PBE gives Pd2Ni3 [C2/m] an average DOS within approximately ±0.2 eV of the Fermi level of 1.620 states/eV per atom, a degree of spin polarisation around E_F of -80.25 % and a highest spin moment of any atom of 0.769 μB.

PBEsol predicts that the (110) surface of tetragonal WSi2 [I4/mmm] (9.0 Å film) (remark: doubtful: it includes the strain energy of another functional's geometry) has a surface energy γ of 2.52 J/m2.